Task: estimate the rev-vdW-DF2 result for the C2 adsorbate on Rh(211).
Answer: q_ads (Bader) -0.65 e, change in work function due to adsorption of one adsorbate per 1.07 nm² 0.14 eV and upper end of the adsorbate's harmonic vibrational spectrum 1251 cm^-1

Q: What does r2SCAN meta-GGA give for gadolinium-doped tetragonal ZrO₂ (space group P42/nmc) with Gd on 6.25% of its cation sites and compensating vacancies on 1.56% of its O sites (lattice-matched to the polar phase's (001) plane under -3% biaxial strain, own minimum-energy orientation, cation disorder from a single Zr₃₀Gd₂O₆₃ SQS) (remark: not checked against measurements)?
A: The average high-frequency dielectric constant ε_∞ is 5.02.

Task: estimate the r2SCAN-D4//ωB97X-D3(BJ) result for the gas-phase dissociative electron attachment e⁻ + ZnEtBr → ZnBr + C2H5⁻ (remark: not checked against measurements).
Answer: thermodynamic threshold energy at 0 K 3.11 eV

Task: estimate the r2SCAN+rVV10 result for a Cl atom (bonded to 3 Cu of the surface; one of 3 alike) of reacted PCl3 (split into P (on Cu) and 3 × Cl (on Cu)) on clean Cu(111) (surface coverage 1.14 nm⁻²) (remark: other products may be lower).
Answer: minimum Cl–Cu bond distance to the substrate 2.32 angstrom, longest Cl–Cu bond length to the surface 2.40 angstrom and height h above the top non-H atom of the adsorbate-free slab 1.9 angstrom

Task: estimate the r2SCAN+rVV10 result for the reaction Si-CH3 + CH3OH → Si-OCH3 + CH4 of one molecule with one Si-CH3 bond in organosilicate glass (SiCOH) with two methyl groups to three Si (modelled as Si27C18O45H54) (at one 1.83 Å bond picked as typical, with the attacked Si bonded to 3 O and 1 C, and the leaving C to 3 H and 1 Si at angles of 109°, 111° and 112° to the bond, with the molecule beside it, before it reacts) (remark: the glass is a bond-switching model).
Answer: atoms-in-molecules (AIM) charge on the Si undergoing attack 3.16 e, q_Bader(leaving C) -0.79 e, net Bader charge on the reacting molecule's O -1.20 e and Bader charge on the transferred H atom 0.63 e

Task: estimate the RPBE on rescaled PBEsol geometries result for the (501) cubic molybdenum surface (Im3̄m, No. 229) (unreconstructed (100) vicinal) (remark: not checked against measurements).
Answer: work function Φ 3.65 eV
Experiment gives Mo (bcc, Im-3m) a work function of 4.4 eV (polycrystal).

Task: estimate the HSE06 on r2SCAN geometries result for an In atom (bonded to 5 O and 1 H; to 5 O without the defect; 1.88 Å from the defect) at an O vacancy holding one H (charge -1; as H on metal; the missing O was bonded to 3 In; nearest metals In at 1.9 Å, In at 2.0 Å, In at 2.2 Å, Zn at 3.0 Å and In at 3.1 Å) in InGaZnO₄ in the amorphous phase (remark: such values missed their lab check, which had only other elements; a learned potential made the glass; it may ionize in a larger cell; metals trap two of the electrons, and in HSE06 such forms are almost never as stable as charge +1).
Answer: C_Q(¹¹⁵In) 167 MHz

Task: estimate the r2SCAN meta-GGA result for the bcc W(110) / 7 F atoms per nm² / fcc Cu(111) junction (listed from the bottom up, matched at 14:18 surface cells, strained by up to 1.3%, each crystal's close-packed rows turned from the last one's by 6°) (remark: this method missed its lab check; an idealized interface; the parted faces rebuild; a lower structure may exist).
Answer: lowest work of separation over all cuts 1.89 J/m^2

Task: estimate the r2SCAN+rVV10 result for the reaction CoCp(CO)2 → Co(C5H5)(CO)* + CO* (CoCp(CO)2 = dicarbonyl(cyclopentadienyl)cobalt) at a full inhibitor layer of (dimethylamino)trimethylsilane (bound by SiMe3(NMe2) → SiC5H14N* + ½ H2; 1.9 per nm²), less one molecule per cell, on clean Ru(0001) (lateral cell area: 1.57 nm²).
Answer: reacting Co···C separation at the transition state 2.21 angstrom, reacting Co···Ru separation at the transition state 2.53 angstrom and reacting C···Ru separation at the transition state 1.88 angstrom

Task: estimate the RPBE//r2SCAN+rVV10 result for the reaction OH(surface) + 1/2 Br2(g) → Br(surface) + 1/2 O2(g) + 1/2 H2(g) on hydroxyl-terminated anatase-phase TiO₂(001) carrying 4.7 singly coordinated OH groups per nm², after 0.8 OH groups per nm² were each replaced by one Br (lateral cell area of 1.28 nm²) (remark: not checked against measurements; a rebuilt layer, which a real surface needn't reach).
Answer: average reaction energy from zero to this coverage 1.77 eV

Task: estimate the PBEsol on rescaled r2SCAN geometries result for a free-standing wire, 1.65 nm across and running along [010], of orthorhombic nickel monosilicide (Pnma, No. 62) (60-atom Ni₃₀Si₃₀ repeat unit) (remark: this method missed its lab check on elements' work functions; partly reconstructed from the ideal cut).
Answer: work function 4.63 eV

Q: What does HSE06 on r2SCAN+rVV10 geometries give for orthorhombic Pca2₁ ZrO₂ ((111) film biaxially strained by +3%, P reversal in 32 f.u., lowest path found, path unconstrained) (remark: not checked against measurements)?
A: The polarization switching barrier is 11.0 meV per formula unit.

Q: What does LAK on r2SCAN geometries give for an In atom (with a share of the trapped electrons; neighbours O at 2.12, 2.16, 2.25, 2.25 and 2.26 Å; nearest metal In at 2.82 Å; 2.38 Å from the defect) at an O vacancy holding one H (charge -1; as H on metal; the missing O was bonded to 3 In and 1 Zn; nearest metals Zn at 1.7 Å, In at 2.1 Å, In at 2.4 Å, In at 2.5 Å and In at 3.5 Å) in non-crystalline In–Ga–Zn oxide with [In]:[Ga]:[Zn] = 3:1:2 (remark: such values missed their lab check, which had only other elements; a learned potential made the glass; it may ionize in a larger cell; metals trap two of the electrons, and in HSE06 such forms are almost never as stable as charge +1)?
A: The C_Q(¹¹⁵In) is 178 MHz and the EFG tensor asymmetry is 0.83.

Task: estimate the DD-r2SCAN result for a Ge-vacancy complex (v_Si–Ge_Si) in elemental silicon (spin magnetic moments of 0 and 1 μB in charge states 0 and -1, respectively, metastable in charge state -1) (remark: the spin is unsure; a lower electronic state was found; such barriers missed their lab check, and real ones can be far lower).
Answer: electron capture barrier from Marcus theory (initial charge state 0) 0.11 eV and Marcus activation energy for hole capture by the defect in charge state -1 0.37 eV

Task: estimate the CCSD(T)//ωB97X-D3(BJ) result for the gas-phase dissociative electron attachment e⁻ + WO(OMe)2 → WO(OMe)⁻ + OCH3 (remark: not checked against measurements; a ground state's spin is unsure).
Answer: thermodynamic threshold energy at 0 K 3.54 eV

Task: estimate the r2SCAN-D4//ωB97X-D3(BJ) result for Al(OH)(g) dissociating to Al(g) and OH(g) (remark: not checked against measurements).
Answer: BDE(0 K) 5.45 eV